DFT results

crystal	symmetry	system	theory	remark	phonon frequency at 50% cumulative lattice thermal conductivity [THz]	phonon mean free path Λ corresponding to a normalized cumulative thermal conductivity of 50% [nm]
bixbyite In₂O₃	-	Ni_In, S₆-symmetric In site, charge -1, 2 unpaired electrons, free-carrier scattering excluded, 1×10²⁰ defects cm⁻³, 300 K, RTA	PBEsol (partly with r2SCAN force constants) + T-matrix and Boltzmann transport	the same calculation in r2SCAN missed its lab check on dopants that give free carriers; the defect's scattering is probably a little low; leaves out scattering by the defect's spin or reorientation	1.5	130
wurtzite AlN	P6₃mc	Ti_Al, RTA at 300 K, q = -1, S = 2/2, n_def = 1×10²⁰ cm⁻³, without phonon–carrier scattering	HSE06 (partly with r2SCAN force constants) + T-matrix and Boltzmann transport	the same calculation in r2SCAN missed its lab check on dopants that give free carriers; the defect's scattering is probably a little low; leaves out scattering by the defect's spin or reorientation	3.5	280
4H-SiC	P63mc	La on Si's site, 4H polytype, quasi-cubic (k) Si site, neutral, 1 unpaired electron, 1e20 defects/cm³, 300 K, relaxation-time approximation	HSE06 (partly with r2SCAN force constants) + T-matrix and Boltzmann transport	the same calculation in r2SCAN missed its lab check; leaves out scattering by the defect's spin or reorientation; from a small supercell, whose images affect the defect strongly; the force constants are rough	6.2	86